DFT results

With r²SCAN+rVV10, we obtain for the 180° domain wall on the (11$\bar{2}$0) plane in wurtzite BeO (armchair IDB, ε$_{11}$ = ε$_{22}$ = -4% (3 = polar axis)) a l$_{av}$(Be), domain interior of 1.606 Å, an average bond length of Be at the domain wall of 1.596 Å and a mean bond length about Be atoms at the energy maximum along the wall-migration path of 1.593 Å.